DFT results

We ran DFT (r2SCAN) on Cu-for-Ti substitution at the Σ = 5 (310)[001] symmetric tilt GB in rock-salt-structured TiN (solute at the most compressed Ti site of the GB, 1 atom per 0.57 nm²) (remark: not checked against measurements; the solute relaxes over 1 Å off that site) and found that its segregation energy E_seg (zero: solute substituting in bulk TiN, negative: bound) is -0.11 eV.